Simulation summary

| Crystal | Space group | Case | Theory | Remark | Result |
|---|---|---|---|---|---|
| MnSe | Amm2 | arsenic-for-selenium substitution (AsSe) (5-fold site), 1 in 12 | TM | doubtful: it includes the strain energy of another functional's geometry | substitution energy 1.3 eV |
| PtGeS | Pca2_1 | (100) surface plane, 8.8 Å film | HSE | - | theoretical band gap 0.5 eV |
| AuPtTi | P4/nmm | - | AM05 | - | density of states within about 0.2 eV of the Fermi level 0.428 states/eV per atom |
| SnPb2S2Te | P-3m1 | (10-10) surface plane, 3.7 Å film | SCAN+rVV10 | doubtful: it includes the strain energy of another functional's geometry | surface energy 0.5 J/m2 |
| AlGa4La5 | P4/mmm | (110) surface plane, 10.5 Å film | MACE-MPA-0 (machine-learned potential) | - | surface energy 0.8 J/m2 |
| Cu2SnTe3 | Cm | Ir substituting for Sn, 1 in 5 | r2SCAN+SOC | - | density of states within about 0.4 eV of the Fermi level 0.276 states/eV per atom |
| NiTiHfSi2 | I-4m2 | scandium-for-hafnium substitution (ScHf), 1 in 5 | r2SCAN+rVV10 | - | substitution energy -0.6 eV |
| TiCo4Ge6 | I-42m | (100) surface, 9.1 Å film | MACE-MPA-0 (machine-learned potential) | - | surface energy 1.6 J/m2 |